Computed values

With HSEsol, we obtain for the Lu_{Hf}-Li_{i} complex in monoclinic HfO2 in P21/c (minimum-energy configuration at every charge state) (remark: the supercell may bias an open shell's anisotropy; not checked against measurements) a slope of the formation energy with tensile biaxial strain in the (001) plane (charge +1, Fermi level at the valence band top) of -147 meV/% and a slope of the formation energy with tensile strain under uniaxial stress along [100] (charge +1, Fermi level at the valence band top) of -58 meV/%.
With r2SCAN ΔSCF on r2SCAN+rVV10 geometries, we obtain for a Cl atom (in Cl2HOSi; bonded to Si; one of 2 alike) of the adsorbed product of the step O-SiCl3* + H2O → O-SiCl2(OH)* + HCl (earlier: SiCl4 binds at O-H and loses Cl as HCl) on a-InGaZnO4 with OH coverage of 6.9 nm⁻² (0.86 nm⁻² coverage) (remark: not checked against measurements; one small patch, and a learned potential made the glass; the surface is metastable, as it has a lower form; the product may have lower forms) a core-level Cl 2p3/2 binding-energy shift (relative to Cl bonded to Si in gaseous SiCl4) of -1.69 eV, an initial-state part of the Cl 2p3/2 shift (relative to Cl bonded to Si in gaseous SiCl4) of -0.86 eV and a final-state (screening) part of the Cl 2p3/2 shift (relative to Cl bonded to Si in gaseous SiCl4) of -0.83 eV.